Simulation summary

Task: estimate the DFT (r2SCAN) result for the H_i–Si_Hf pair in m-HfO2 (net spin 1 μB at charge 0 and 0 μB at charge -1) (remark: one charge is never the lowest (negative U); one vibration describes it poorly; from an extrapolated curve; such barriers missed their lab check, and real ones can be far lower).
Answer: Marcus barrier for electron capture in charge state 0 0.05 eV

Q: What does DD-r2SCAN give for the Si_i–Sb_Si pair in c-Si (net spin 0 μB at charge +3 and 1 μB at charge +2, in a metastable form at charge +2) (remark: the pair isn't bound at some charges; the carrier changes its orbital on the way; such barriers missed their lab check, and real ones can be far lower)?
A: The Marcus barrier for electron capture in charge state +3 is 0.34 eV, the classical hole capture barrier at charge +2 from the configuration coordinate diagram is 0.02 eV and the Marcus-theory energy barrier to hole capture, initial charge +2 is 0.01 eV.